{"formula": "Sc₅MgIn₃", "sg": "P6₃/mcm", "case": "(101̄0) face", "xc": "r²SCAN", "remark": "on the ScMgIn side of (10−10), next to Sc", "DFT-r2SCAN reaction barrier for H₂ dissociation from the adsorbed molecular precursor [eV]": 0.17, "energy of the H₂ dissociation transition state with the r2SCAN functional [eV]": -0.07}
{"formula": "Ca₄Ni₃C₅", "sg": "C2/m", "case": "(001) face", "xc": "r²SCAN", "remark": "on (001), next to C and Ca", "DFT-r2SCAN reaction barrier for H₂ dissociation from the adsorbed molecular precursor [eV]": 0.31, "kinetic barrier to dissociative adsorption of H₂ gas with the r2SCAN meta-GGA [eV]": 0.16, "final-state energy for H₂ dissociation onto adjacent sites (r2SCAN) [eV]": -0.56, "energy of the H₂ dissociation transition state with the r2SCAN functional [eV]": 0.16}
{"formula": "CuNbO₃", "sg": "C2/m", "case": "(110) face", "xc": "r²SCAN", "remark": "on (110), next to Cu and O", "DFT-r2SCAN reaction barrier for H₂ dissociation from the adsorbed molecular precursor [eV]": 0.89, "kinetic barrier to dissociative adsorption of H₂ gas with the r2SCAN meta-GGA [eV]": 0.822, "final-state energy for H₂ dissociation onto adjacent sites (r2SCAN) [eV]": 0.67, "energy of the H₂ dissociation transition state with the r2SCAN functional [eV]": 0.82}
{"formula": "CaMg6Ga2", "sg": "P4/mmm", "case": "(112) surface", "xc": "r²SCAN", "remark": "on (112), next to Ca, Ga and Mg", "DFT-r2SCAN reaction barrier for H₂ dissociation from the adsorbed molecular precursor [eV]": 0.44, "kinetic barrier to dissociative adsorption of H₂ gas with the r2SCAN meta-GGA [eV]": 0.343, "final-state energy for H₂ dissociation onto adjacent sites (r2SCAN) [eV]": -0.42, "energy of the H₂ dissociation transition state with the r2SCAN functional [eV]": 0.34}
{"formula": "Sr₆TaO₈", "sg": "Fm3̄m", "case": "(111) face", "xc": "r²SCAN", "remark": "on (111), next to O and Sr", "DFT-r2SCAN reaction barrier for H₂ dissociation from the adsorbed molecular precursor [eV]": 0.43, "kinetic barrier to dissociative adsorption of H₂ gas with the r2SCAN meta-GGA [eV]": 0.331, "energy of the H₂ dissociation transition state with the r2SCAN functional [eV]": 0.33}
{"formula": "Dy₃Hg₅In", "sg": "P6₃/mcm", "case": "(101̄0) face", "xc": "r²SCAN", "remark": "on (10−10), next to Dy and Hg", "DFT-r2SCAN reaction barrier for H₂ dissociation from the adsorbed molecular precursor [eV]": 0.81, "kinetic barrier to dissociative adsorption of H₂ gas with the r2SCAN meta-GGA [eV]": 0.579, "final-state energy for H₂ dissociation onto adjacent sites (r2SCAN) [eV]": 0.20, "energy of the H₂ dissociation transition state with the r2SCAN functional [eV]": 0.58}
{"formula": "LaNi₃Ge₂", "sg": "Imma", "case": "(101) face", "xc": "r²SCAN", "remark": "on (101), next to Ni", "DFT-r2SCAN reaction barrier for H₂ dissociation from the adsorbed molecular precursor [eV]": 0.07, "energy of the H₂ dissociation transition state with the r2SCAN functional [eV]": -0.09}
{"formula": "YNbSi", "sg": "P4/nmm", "case": "(001) surface", "xc": "r²SCAN", "remark": "on (001), next to Si and Y", "DFT-r2SCAN reaction barrier for H₂ dissociation from the adsorbed molecular precursor [eV]": 0.23, "kinetic barrier to dissociative adsorption of H₂ gas with the r2SCAN meta-GGA [eV]": 0.09, "energy of the H₂ dissociation transition state with the r2SCAN functional [eV]": 0.09}
{"formula": "Ca3Ru2O7", "sg": "Cmc21", "case": "(100) surface", "xc": "r²SCAN", "remark": "on (100), nearest to Ca and O", "DFT-r2SCAN reaction barrier for H₂ dissociation from the adsorbed molecular precursor [eV]": 0.14, "kinetic barrier to dissociative adsorption of H₂ gas with the r2SCAN meta-GGA [eV]": 0.031, "energy of the H₂ dissociation transition state with the r2SCAN functional [eV]": 0.03}
{"formula": "CaMg2Sb2", "sg": "P-3m1", "case": "(10-11) surface", "xc": "r²SCAN", "remark": "on (10−11), next to Mg and Sb", "DFT-r2SCAN reaction barrier for H₂ dissociation from the adsorbed molecular precursor [eV]": 1.29, "kinetic barrier to dissociative adsorption of H₂ gas with the r2SCAN meta-GGA [eV]": 1.195, "final-state energy for H₂ dissociation onto adjacent sites (r2SCAN) [eV]": 1.19, "energy of the H₂ dissociation transition state with the r2SCAN functional [eV]": 1.20}
{"formula": "Sc₃TiN₄", "sg": "Cmmm", "case": "(201) face", "xc": "r²SCAN", "remark": "on (201), next to N and Sc", "DFT-r2SCAN reaction barrier for H₂ dissociation from the adsorbed molecular precursor [eV]": 0.64, "kinetic barrier to dissociative adsorption of H₂ gas with the r2SCAN meta-GGA [eV]": 0.535, "final-state energy for H₂ dissociation onto adjacent sites (r2SCAN) [eV]": 0.43, "energy of the H₂ dissociation transition state with the r2SCAN functional [eV]": 0.54}
{"formula": "LaMg₆Sn₂", "sg": "P4/mmm", "case": "(112) face", "xc": "r²SCAN", "remark": "on (112), next to La, Mg and Sn", "DFT-r2SCAN reaction barrier for H₂ dissociation from the adsorbed molecular precursor [eV]": 0.52, "kinetic barrier to dissociative adsorption of H₂ gas with the r2SCAN meta-GGA [eV]": 0.345, "final-state energy for H₂ dissociation onto adjacent sites (r2SCAN) [eV]": -0.16, "energy of the H₂ dissociation transition state with the r2SCAN functional [eV]": 0.35}